With transition-state theory on ωB97M-V//r2SCAN+rVV10, we obtain for the reaction MoH(C5H5)2* + H2 → MoH2(C5H5)2* + H* (with that H on an atom that held the fragment) on amorphous SiO2 with 4.1 OH per nm², carrying the product of O-H* + MoCp2H2 → O-MoH(C5H5)2* + H2 (1.45 nm² cell, gas at 10 Pa) (remark: not checked against measurements; an approximate top, which may be no true saddle; one patch of a glass that a learned potential made; the precursor's own reaction is doubtful; the slab has a lower form) an Arrhenius activation energy referenced to the adsorbed state at 250 °C of 1.26 eV, a log10 of the surface reaction rate constant relative to the adsorbed state, k in s⁻¹, T = 250 °C of -0.5 and a log10 of the forward rate per site in s⁻¹ at 250 °C, ignoring the reverse reaction of -8.0.